Relaxed structures from a DFT study of N on Ge's site at the coherent twin boundary on (111) in Ge (Fd-3m)

They can include metastable forms, forms that only their symmetry keeps from distorting, and reference structures, such as a clean host or a free molecule. Many lattices were held, and may come from another functional. Learned potentials proposed many of the starting structures, and made any amorphous part.

A periodic cell with the fault and a point defect at one site (239 Ge and 1 N atoms), relaxed in r2SCAN:
240
Lattice="12.0491 -6.9566 0 0 13.9131 0 0 0 32.8123" pbc="T T T"
Ge 6.029 -3.481 0.003
Ge 10.062 -3.491 0.036
Ge 8.036 -0.004 0.003
Ge 6.004 3.466 0.037
Ge 10.036 3.476 0.003
Ge 0.001 6.961 0.003
Ge 4.015 6.961 0.003
Ge 8.029 6.952 0.003
Ge 2.008 10.458 0.036
Ge 6.031 -3.479 2.462
Ge 10.076 -3.5 2.514
Ge 0.002 0.001 2.454
Ge 4.012 0.001 2.453
Ge 8.036 -0.007 2.462
Ge 2.007 3.474 2.453
Ge 5.988 3.457 2.514
Ge 10.033 3.477 2.462
Ge 8.028 6.95 2.462
Ge 0.003 6.962 2.461
Ge 4.013 6.962 2.462
Ge 2.008 10.475 2.514
Ge 8.042 -4.644 3.282
Ge 6.023 -1.159 3.272
Ge 10.05 -1.166 3.282
Ge 2.008 -1.094 3.346
Ge 0.056 2.285 3.345
Ge 3.958 2.285 3.346
Ge 8.022 2.313 3.282
Ge 2.008 5.795 3.272
Ge 6.015 5.791 3.283
Ge 10.041 5.797 3.272
Ge -0.001 9.285 3.282
Ge 4.016 9.286 3.282
Ge 8.086 -4.654 5.733
Ge 6.036 -1.167 5.725
Ge 10.081 -1.198 5.732
Ge 7.978 2.302 5.733
Ge 2.008 5.811 5.725
Ge 5.984 5.758 5.733
Ge 10.029 5.79 5.725
Ge 0.013 9.33 5.733
Ge 4.004 9.33 5.733
Ge 2.009 -0.856 5.837
Ge 0.262 2.167 5.836
Ge 3.752 2.166 5.838
Ge 8.048 -2.327 6.546
N 2.008 1.158 6.533
Ge 10.041 1.16 6.544
Ge 8.018 4.628 6.547
Ge 2.009 8.133 6.546
Ge 6.024 8.115 6.544
Ge 10.132 -5.816 6.551
Ge 3.986 -2.23 6.551
Ge 5.932 1.14 6.551
Ge 0.062 4.567 6.551
Ge 3.954 4.567 6.551
Ge 0.03 11.683 6.551
Ge 2.009 1.16 8.702
Ge 4.024 -2.317 9.019
Ge 8.033 -2.319 9.022
Ge 6.028 1.152 9.019
Ge 10.042 1.159 9.018
Ge 0.006 4.643 9.019
Ge 4.012 4.644 9.019
Ge 8.033 4.637 9.023
Ge 12.042 4.639 9.019
Ge 2.008 8.116 9.023
Ge 6.025 8.116 9.019
Ge 10.039 8.109 9.019
Ge 2.008 -1.118 9.748
Ge 0.036 2.298 9.748
Ge 3.982 2.299 9.748
Ge 6.026 -1.16 9.848
Ge 10.042 -1.159 9.835
Ge 8.035 2.317 9.836
Ge 12.048 2.319 9.836
Ge 2.009 5.799 9.848
Ge 6.025 5.799 9.836
Ge 10.039 5.796 9.848
Ge 4.018 9.276 9.836
Ge 8.032 9.274 9.836
Ge 2.009 -1.124 12.232
Ge 0.031 2.302 12.232
Ge 3.987 2.302 12.232
Ge 8.036 -4.64 12.289
Ge 6.028 -1.161 12.299
Ge 10.045 -1.16 12.289
Ge 8.031 2.316 12.289
Ge 2.009 5.8 12.299
Ge 6.022 5.797 12.29
Ge 10.039 5.796 12.299
Ge 0 9.28 12.289
Ge 4.018 9.279 12.289
Ge 6.028 -3.48 13.111
Ge 10.062 -3.49 13.075
Ge 0.005 0.003 13.095
Ge 4.013 0.003 13.096
Ge 8.037 -0.002 13.112
Ge 2.009 3.473 13.095
Ge 6.006 3.467 13.075
Ge 10.039 3.477 13.112
Ge 0.001 6.96 13.111
Ge 4.017 6.96 13.112
Ge 8.031 6.955 13.112
Ge 2.009 10.459 13.075
Ge 10.054 -3.485 15.544
Ge 6.014 3.472 15.544
Ge 2.009 10.449 15.545
Ge 6.027 -3.479 15.569
Ge 0.005 0.003 15.559
Ge 4.014 0.002 15.559
Ge 8.035 -0.001 15.569
Ge 2.009 3.475 15.559
Ge 10.04 3.478 15.569
Ge 0 6.959 15.569
Ge 4.017 6.959 15.569
Ge 8.032 6.956 15.569
Ge 10.045 -5.797 16.381
Ge 4.017 -2.316 16.382
Ge 8.043 -2.324 16.377
Ge 2.009 1.16 16.387
Ge 6.023 1.159 16.382
Ge 10.042 1.16 16.391
Ge 0.003 4.637 16.382
Ge 4.015 4.636 16.382
Ge 8.025 4.633 16.377
Ge 2.009 8.127 16.377
Ge 6.025 8.116 16.391
Ge 0.002 11.597 16.382
Ge 10.043 -5.797 18.844
Ge 4.016 -2.317 18.844
Ge 8.038 -2.321 18.84
Ge 2.009 1.16 18.848
Ge 6.024 1.16 18.844
Ge 10.041 1.16 18.85
Ge 0.001 4.637 18.844
Ge 4.016 4.637 18.844
Ge 8.028 4.635 18.841
Ge 2.009 8.122 18.841
Ge 6.025 8.116 18.85
Ge 0.001 11.596 18.844
Ge 8.035 -4.638 19.667
Ge 2.009 -1.159 19.668
Ge 6.028 -1.16 19.661
Ge 10.043 -1.16 19.667
Ge 0.001 2.319 19.668
Ge 4.017 2.319 19.668
Ge 8.032 2.318 19.667
Ge 2.009 5.8 19.661
Ge 6.024 5.797 19.667
Ge 10.039 5.796 19.661
Ge 0.001 9.278 19.667
Ge 4.017 9.277 19.667
Ge 8.034 -4.638 22.125
Ge 2.009 -1.159 22.127
Ge 6.026 -1.159 22.121
Ge 10.042 -1.16 22.125
Ge 0.001 2.32 22.127
Ge 4.016 2.319 22.127
Ge 8.032 2.319 22.126
Ge 2.009 5.799 22.121
Ge 6.024 5.797 22.125
Ge 10.04 5.797 22.121
Ge 0 9.277 22.125
Ge 4.016 9.277 22.125
Ge 6.025 -3.477 22.949
Ge -0.001 0 22.95
Ge 8.033 0 22.95
Ge 6.025 3.479 22.95
Ge 10.041 3.479 22.95
Ge 0.001 6.957 22.949
Ge 4.016 6.957 22.95
Ge 8.033 6.956 22.95
Ge 10.041 -3.478 22.95
Ge 4.018 0 22.951
Ge 2.009 3.48 22.951
Ge 2.008 10.436 22.95
Ge 6.025 -3.478 25.431
Ge 10.041 -3.478 25.431
Ge 4.019 -0.001 25.434
Ge 8.033 0 25.432
Ge 2.008 3.481 25.434
Ge 6.025 3.478 25.431
Ge 10.041 3.479 25.432
Ge 0.001 6.957 25.431
Ge 4.016 6.957 25.432
Ge 8.033 6.956 25.432
Ge 12.047 6.956 25.433
Ge 2.008 10.435 25.431
Ge 8.033 -4.638 26.255
Ge 2.008 -1.16 26.256
Ge 6.027 -1.161 26.262
Ge 10.041 -1.159 26.255
Ge 0 2.319 26.256
Ge 4.017 2.319 26.256
Ge 8.033 2.319 26.255
Ge 2.008 5.8 26.262
Ge 6.025 5.797 26.255
Ge 10.039 5.796 26.262
Ge 0 9.276 26.255
Ge 4.016 9.276 26.255
Ge 8.033 -4.638 28.714
Ge 2.008 -1.161 28.714
Ge 6.029 -1.162 28.723
Ge 10.041 -1.16 28.714
Ge -0.001 2.319 28.714
Ge 4.017 2.319 28.714
Ge 8.032 2.318 28.714
Ge 2.008 5.801 28.723
Ge 6.024 5.796 28.714
Ge 10.037 5.794 28.723
Ge 0 9.275 28.714
Ge 4.016 9.276 28.714
Ge 10.04 -5.797 29.537
Ge 8.04 -2.323 29.546
Ge 2.008 1.159 29.53
Ge 6.026 1.16 29.537
Ge 10.041 1.159 29.532
Ge -0.001 4.638 29.536
Ge 4.017 4.638 29.537
Ge 8.025 4.633 29.545
Ge 2.008 8.124 29.545
Ge 6.024 8.115 29.532
Ge 0 11.593 29.536
Ge 4.016 11.593 29.536
Ge 4.018 -2.32 31.997
Ge 8.048 -2.328 32.012
Ge 2.008 1.158 31.989
Ge 6.025 1.158 31.998
Ge 10.041 1.159 31.992
Ge 0.001 4.638 31.997
Ge 4.015 4.638 31.998
Ge 8.017 4.628 32.012
Ge 12.048 4.637 31.997
Ge 2.008 8.133 32.012
Ge 6.024 8.115 31.992
Ge 10.04 8.114 31.998
Ge 0 -0.001 32.808
Ge 4.016 -0.001 32.808
Ge 2.008 3.477 32.808

A periodic cell with the fault and a point defect at one site (239 Ge and 1 N atoms), relaxed in r2SCAN:
240
Lattice="12.0491 -6.9566 0 0 13.9131 0 0 0 32.8123" pbc="T T T"
Ge 6.027 -3.476 0.003
Ge 10.043 -3.481 0.002
Ge 0.002 0.001 -0.002
Ge 8.031 0.001 -0.001
Ge 10.04 3.476 0.002
Ge 0.003 6.957 0.002
Ge 4.017 6.955 -0.002
Ge 8.03 6.957 0.002
Ge 2.007 10.437 0.002
Ge 4.017 0.038 0.057
Ge 2.041 3.46 0.057
Ge 5.992 3.46 0.057
Ge 10.037 -3.476 2.457
Ge 0.006 0.004 2.455
Ge 4.016 0.046 2.544
Ge 8.026 0.005 2.455
Ge 12.046 0.003 2.458
Ge 2.047 3.457 2.544
Ge 5.985 3.457 2.544
Ge 10.044 3.48 2.458
Ge 4.016 6.95 2.455
Ge 8.036 6.96 2.458
Ge 2.007 10.431 2.458
Ge 6.025 10.432 2.459
Ge 8.033 -4.637 3.279
Ge 12.048 -4.632 3.271
Ge 2.011 -1.162 3.271
Ge 6.021 -1.162 3.272
Ge 10.034 -1.155 3.265
Ge 8.034 2.324 3.271
Ge 2.003 5.797 3.271
Ge 6.029 5.797 3.272
Ge 10.047 5.801 3.265
Ge 0 9.276 3.279
Ge 4.016 9.269 3.265
Ge 4.016 2.32 3.6
Ge 8.032 -4.637 5.732
Ge 10.025 -1.15 5.716
Ge 2.063 -1.087 5.717
Ge 5.968 -1.086 5.717
Ge 0.089 2.332 5.716
N 4.015 2.319 5.721
Ge 7.941 2.332 5.717
Ge 2.042 5.714 5.717
Ge 5.99 5.714 5.717
Ge 10.055 5.806 5.716
Ge -0.001 9.276 5.732
Ge 4.015 9.259 5.716
Ge 2.267 1.309 6.438
Ge 5.762 1.311 6.437
Ge 4.016 4.34 6.438
Ge 10.095 -5.785 6.539
Ge 7.995 -2.276 6.539
Ge 12.037 -2.312 6.53
Ge 9.985 1.171 6.539
Ge 8.044 4.645 6.53
Ge 2.025 8.064 6.539
Ge 6.006 8.064 6.539
Ge 0.036 11.637 6.54
Ge 4.015 11.582 6.53
Ge 10.053 -5.794 9.012
Ge 8.023 -2.309 9.012
Ge 12.04 -2.314 9.005
Ge 2.061 1.191 8.951
Ge 5.97 1.191 8.95
Ge 10.027 1.162 9.012
Ge 4.016 4.577 8.951
Ge 8.04 4.643 9.006
Ge 2.011 8.104 9.012
Ge 6.019 8.104 9.012
Ge 0.008 11.605 9.012
Ge 4.016 11.585 9.005
Ge 8.032 -4.637 9.822
Ge 10.034 -1.156 9.834
Ge 2.021 -1.136 9.801
Ge 6.011 -1.135 9.801
Ge 0.026 2.319 9.801
Ge 8.006 2.319 9.801
Ge 2.021 5.775 9.802
Ge 6.01 5.775 9.802
Ge 10.046 5.801 9.834
Ge -0.001 9.276 9.822
Ge 4.015 9.269 9.834
Ge 4.016 2.319 9.896
Ge 8.033 -4.638 12.279
Ge 10.041 -1.16 12.287
Ge 2.012 -1.145 12.268
Ge 6.021 -1.145 12.268
Ge 0.014 2.315 12.268
Ge 4.016 2.319 12.337
Ge 8.018 2.315 12.268
Ge 2.019 5.787 12.269
Ge 6.014 5.787 12.269
Ge 10.04 5.797 12.288
Ge 0 9.276 12.279
Ge 4.016 9.276 12.287
Ge 6.025 -3.47 13.093
Ge 10.048 -3.483 13.094
Ge 0.002 0.001 13.101
Ge 4.016 -0.005 13.12
Ge 8.031 0.001 13.101
Ge 2.004 3.481 13.12
Ge 6.028 3.481 13.12
Ge 10.033 3.473 13.094
Ge 0.008 6.953 13.093
Ge 4.016 6.954 13.101
Ge 8.024 6.953 13.094
Ge 2.007 10.444 13.093
Ge 6.025 -3.474 15.557
Ge 10.045 -3.481 15.558
Ge 0.002 0.001 15.563
Ge 4.017 -0.004 15.576
Ge 8.032 0 15.563
Ge 2.005 3.48 15.576
Ge 6.028 3.48 15.577
Ge 10.038 3.476 15.558
Ge 0.004 6.954 15.557
Ge 4.017 6.955 15.563
Ge 8.029 6.955 15.559
Ge 2.008 10.439 15.558
Ge 8.035 -2.32 16.381
Ge 12.047 -2.317 16.391
Ge 2.008 1.159 16.391
Ge 6.026 1.158 16.391
Ge 10.043 1.158 16.381
Ge 4.017 4.639 16.391
Ge 8.036 4.639 16.392
Ge 12.047 4.637 16.381
Ge 2.009 8.118 16.381
Ge 6.024 8.119 16.381
Ge 10.04 8.114 16.381
Ge 4.017 11.591 16.391
Ge 10.041 -5.798 18.845
Ge 8.034 -2.32 18.845
Ge 10.043 1.158 18.845
Ge 2.009 8.117 18.844
Ge 6.025 8.117 18.844
Ge -0.001 11.593 18.845
Ge 12.048 -2.318 18.852
Ge 2.008 1.159 18.851
Ge 6.026 1.159 18.851
Ge 4.017 4.638 18.851
Ge 8.035 4.638 18.852
Ge 4.017 11.592 18.852
Ge 8.034 -4.638 19.667
Ge 6.026 -1.161 19.669
Ge 10.04 -1.159 19.67
Ge -0.001 2.318 19.669
Ge 4.017 2.318 19.67
Ge 8.035 2.318 19.669
Ge 2.009 5.798 19.669
Ge 6.025 5.799 19.669
Ge 10.043 5.798 19.671
Ge 0 9.275 19.668
Ge 4.017 9.273 19.67
Ge 2.008 12.752 19.669
Ge 8.034 -4.638 22.127
Ge 2.008 -1.16 22.129
Ge 6.026 -1.16 22.128
Ge 10.04 -1.16 22.129
Ge 0 2.318 22.128
Ge 4.017 2.318 22.128
Ge 8.035 2.317 22.129
Ge 2.009 5.798 22.128
Ge 6.025 5.798 22.128
Ge 10.043 5.797 22.129
Ge 0.001 9.275 22.128
Ge 4.016 9.274 22.129
Ge 6.025 -3.479 22.952
Ge 10.041 -3.479 22.953
Ge 0 -0.001 22.957
Ge 4.017 -0.001 22.952
Ge 8.034 -0.001 22.958
Ge 2.008 3.478 22.952
Ge 6.026 3.478 22.95
Ge 10.042 3.478 22.954
Ge 0 6.956 22.952
Ge 4.017 6.957 22.957
Ge 8.034 6.956 22.953
Ge 2.009 10.434 22.953
Ge 6.025 -3.478 25.434
Ge 10.042 -3.479 25.435
Ge 4.017 0 25.434
Ge 8.035 -0.002 25.441
Ge 2.009 3.478 25.434
Ge 6.025 3.478 25.432
Ge 10.041 3.478 25.436
Ge 0.001 6.956 25.434
Ge 4.017 6.959 25.441
Ge 8.033 6.956 25.436
Ge 12.048 6.955 25.441
Ge 2.009 10.435 25.436
Ge 8.033 -4.638 26.257
Ge 2.01 -1.159 26.262
Ge 6.024 -1.159 26.261
Ge 10.046 -1.163 26.265
Ge 0.002 2.319 26.262
Ge 4.017 2.319 26.256
Ge 8.032 2.319 26.261
Ge 2.009 5.796 26.261
Ge 6.025 5.796 26.261
Ge 10.037 5.794 26.266
Ge 0.001 9.275 26.258
Ge 4.017 9.281 26.265
Ge 8.033 -4.638 28.715
Ge 2.01 -1.158 28.721
Ge 6.025 -1.158 28.721
Ge 10.051 -1.165 28.727
Ge 0.003 2.318 28.721
Ge 4.017 2.319 28.714
Ge 8.031 2.318 28.721
Ge 2.01 5.796 28.721
Ge 6.024 5.795 28.721
Ge 10.033 5.792 28.728
Ge 0.001 9.275 28.715
Ge 4.017 9.286 28.727
Ge 10.041 -5.798 29.535
Ge 8.035 -2.319 29.535
Ge 2.012 1.161 29.541
Ge 6.022 1.161 29.541
Ge 10.042 1.158 29.535
Ge 4.017 4.634 29.541
Ge 2.01 8.117 29.535
Ge 6.025 8.117 29.535
Ge 0 11.594 29.535
Ge 4.018 -2.305 29.56
Ge 0.013 4.631 29.559
Ge 8.021 4.631 29.56
Ge 4.017 -2.295 32.03
Ge 8.036 -2.318 31.993
Ge 2.013 1.162 32.004
Ge 6.02 1.162 32.004
Ge 10.042 1.157 31.993
Ge 0.021 4.627 32.03
Ge 4.017 4.633 32.004
Ge 8.012 4.626 32.03
Ge 12.047 4.638 31.993
Ge 2.01 8.118 31.993
Ge 6.023 8.118 31.993
Ge 10.04 8.114 31.993

A periodic cell with the fault and a point defect at one site (239 Ge and 1 N atoms), relaxed in r2SCAN:
240
Lattice="12.0491 -6.9566 0 0 13.9131 0 0 0 32.8123" pbc="T T T"
Ge 6.024 -3.469 0.004
Ge 10.048 -3.483 0.004
Ge 0.001 0.002 -0.002
Ge 8.03 0.002 -0.002
Ge 10.032 3.474 0.003
Ge 0.007 6.952 0.004
Ge 4.016 6.954 -0.002
Ge 8.024 6.952 0.004
Ge 2.007 10.444 0.003
Ge 4.015 0.067 0.067
Ge 2.065 3.446 0.068
Ge 5.966 3.445 0.068
Ge 10.09 -3.492 2.456
Ge 6.01 -3.428 2.456
Ge 8.038 -0.004 2.455
Ge 9.989 3.465 2.456
Ge 0.035 6.92 2.456
Ge 7.994 6.92 2.456
Ge 4.015 6.965 2.455
Ge 12.041 6.952 2.455
Ge 2.02 10.485 2.455
Ge 4.015 0.299 2.56
Ge 2.266 3.329 2.56
Ge 5.764 3.329 2.56
Ge 8.031 -4.638 3.268
Ge 10.051 -1.166 3.266
Ge 2.041 -1.076 3.272
Ge 5.989 -1.076 3.272
Ge 0.088 2.306 3.272
N 4.016 2.321 3.273
Ge 7.942 2.307 3.272
Ge 12.047 2.319 3.268
Ge 2.062 5.726 3.272
Ge 5.968 5.726 3.273
Ge 10.027 5.79 3.266
Ge 4.015 9.29 3.266
Ge 4.015 2.319 5.402
Ge 8.031 -4.638 5.72
Ge 12.045 -4.643 5.717
Ge 6.029 -1.159 5.717
Ge 10.045 -1.163 5.718
Ge 8.034 2.313 5.717
Ge 12.048 2.319 5.72
Ge 2.01 5.802 5.717
Ge 6.02 5.802 5.718
Ge 10.034 5.794 5.719
Ge 4.015 9.281 5.718
Ge 2.001 12.754 5.717
Ge 4.015 -2.314 6.535
Ge 8.036 -2.319 6.539
Ge 2.044 1.181 6.452
Ge 5.986 1.181 6.452
Ge 10.042 1.155 6.539
Ge 0.003 4.634 6.535
Ge 4.015 4.594 6.453
Ge 8.026 4.634 6.535
Ge 12.043 4.637 6.539
Ge 2.009 8.12 6.539
Ge 6.021 8.12 6.539
Ge 10.037 8.111 6.539
Ge 10.043 -5.797 9.015
Ge 8.029 -2.318 9.015
Ge 12.046 -2.319 9.012
Ge 2.035 1.175 8.96
Ge 5.995 1.175 8.961
Ge 10.037 1.159 9.015
Ge 4.015 4.604 8.961
Ge 8.033 4.638 9.011
Ge 2.008 8.112 9.015
Ge 6.023 8.113 9.015
Ge 0.001 11.596 9.015
Ge 4.015 11.591 9.012
Ge 8.032 -4.639 9.836
Ge 10.039 -1.16 9.837
Ge 2.011 -1.145 9.814
Ge 6.019 -1.145 9.814
Ge 0.014 2.314 9.814
Ge 4.015 2.318 9.84
Ge 8.017 2.314 9.813
Ge 2.018 5.785 9.814
Ge 6.013 5.785 9.814
Ge 10.04 5.797 9.837
Ge -0.001 9.275 9.836
Ge 4.015 9.273 9.837
Ge 8.033 -4.638 12.292
Ge 2.009 -1.151 12.277
Ge 6.024 -1.151 12.277
Ge 10.042 -1.161 12.291
Ge 0.008 2.314 12.277
Ge 4.016 2.318 12.297
Ge 8.025 2.314 12.277
Ge 2.016 5.792 12.277
Ge 6.017 5.792 12.277
Ge 10.04 5.796 12.292
Ge 0 9.275 12.292
Ge 4.016 9.276 12.292
Ge 6.025 -3.473 13.103
Ge 10.047 -3.482 13.103
Ge 0.001 0 13.107
Ge 4.016 -0.001 13.109
Ge 8.032 0 13.108
Ge 2.008 3.478 13.109
Ge 6.025 3.478 13.108
Ge 10.035 3.474 13.103
Ge 0.006 6.953 13.102
Ge 4.017 6.955 13.108
Ge 8.027 6.953 13.103
Ge 2.008 10.441 13.103
Ge 6.026 -3.475 15.565
Ge 10.045 -3.48 15.566
Ge 0.002 0 15.568
Ge 4.018 -0.001 15.57
Ge 8.034 0 15.569
Ge 2.009 3.478 15.57
Ge 6.026 3.478 15.57
Ge 10.039 3.476 15.566
Ge 0.004 6.954 15.565
Ge 4.017 6.956 15.569
Ge 8.031 6.954 15.566
Ge 2.009 10.438 15.566
Ge 4.018 -2.319 16.392
Ge 8.036 -2.32 16.387
Ge 2.009 1.159 16.391
Ge 6.026 1.159 16.39
Ge 10.044 1.158 16.387
Ge 0.002 4.637 16.392
Ge 4.018 4.637 16.39
Ge 8.034 4.637 16.392
Ge 2.01 8.117 16.387
Ge 6.025 8.117 16.387
Ge 10.041 8.114 16.387
Ge -0.001 11.593 16.387
Ge 10.042 -5.798 18.849
Ge 8.035 -2.319 18.849
Ge 10.044 1.159 18.849
Ge 2.01 8.117 18.849
Ge 6.026 8.117 18.849
Ge 0.001 11.594 18.849
Ge 4.018 -2.319 18.853
Ge 2.01 1.159 18.852
Ge 6.026 1.16 18.852
Ge 0.002 4.638 18.853
Ge 4.018 4.638 18.851
Ge 8.034 4.638 18.853
Ge 8.035 -4.638 19.671
Ge 2.009 -1.16 19.672
Ge 6.028 -1.159 19.672
Ge 10.043 -1.16 19.671
Ge 0.001 2.318 19.672
Ge 4.018 2.319 19.672
Ge 8.036 2.318 19.672
Ge 2.011 5.798 19.672
Ge 6.026 5.799 19.672
Ge 10.043 5.797 19.672
Ge 0.002 9.276 19.671
Ge 4.018 9.275 19.671
Ge 8.035 -4.637 22.13
Ge 2.009 -1.159 22.131
Ge 6.028 -1.159 22.131
Ge 10.043 -1.159 22.13
Ge 0.001 2.318 22.131
Ge 4.018 2.319 22.13
Ge 8.036 2.318 22.131
Ge 2.011 5.799 22.131
Ge 6.026 5.799 22.131
Ge 10.043 5.798 22.13
Ge 0.002 9.276 22.13
Ge 4.018 9.276 22.13
Ge 6.026 -3.478 22.954
Ge 10.043 -3.478 22.955
Ge 0 -0.001 22.959
Ge 4.019 0 22.954
Ge 8.037 -0.001 22.96
Ge 2.01 3.479 22.953
Ge 6.027 3.479 22.952
Ge 10.043 3.479 22.955
Ge 0.002 6.957 22.953
Ge 4.018 6.959 22.96
Ge 8.035 6.957 22.955
Ge 2.01 10.435 22.955
Ge 6.026 -3.477 25.435
Ge 10.042 -3.478 25.436
Ge 4.018 0 25.435
Ge 8.038 -0.002 25.445
Ge 2.009 3.479 25.435
Ge 6.026 3.479 25.434
Ge 10.042 3.479 25.436
Ge 0.002 6.957 25.435
Ge 4.018 6.962 25.445
Ge 8.033 6.957 25.436
Ge 12.046 6.955 25.444
Ge 2.009 10.436 25.436
Ge 8.034 -4.637 26.259
Ge 2.01 -1.16 26.262
Ge 6.026 -1.16 26.261
Ge 10.05 -1.163 26.271
Ge 0.001 2.32 26.261
Ge 4.018 2.32 26.255
Ge 8.034 2.32 26.261
Ge 2.009 5.798 26.261
Ge 6.027 5.798 26.261
Ge 10.035 5.794 26.271
Ge 0.001 9.276 26.259
Ge 4.018 9.285 26.271
Ge 8.033 -4.637 28.716
Ge 2.008 -1.159 28.72
Ge 6.026 -1.159 28.72
Ge 10.056 -1.167 28.735
Ge 0 2.319 28.72
Ge 4.017 2.32 28.711
Ge 8.033 2.318 28.72
Ge 2.009 5.799 28.72
Ge 6.024 5.799 28.72
Ge 10.026 5.789 28.734
Ge 0 9.276 28.716
Ge 4.017 9.294 28.734
Ge 8.037 -2.319 29.537
Ge 2.009 1.161 29.53
Ge 6.024 1.16 29.53
Ge 10.044 1.157 29.537
Ge 4.016 4.638 29.53
Ge 12.045 4.638 29.537
Ge 2.01 8.121 29.537
Ge 6.023 8.121 29.537
Ge 10.038 8.113 29.537
Ge 4.017 -2.295 29.57
Ge 0.021 4.627 29.57
Ge 8.012 4.627 29.57
Ge 4.015 -2.278 32.047
Ge 8.038 -2.318 31.996
Ge 2.01 1.162 31.987
Ge 6.021 1.161 31.987
Ge 10.042 1.154 31.996
Ge 0.034 4.618 32.047
Ge 4.015 4.635 31.987
Ge 7.997 4.618 32.047
Ge 12.042 4.639 31.995
Ge 2.011 8.121 31.995
Ge 6.02 8.121 31.996
Ge 10.038 8.111 31.995
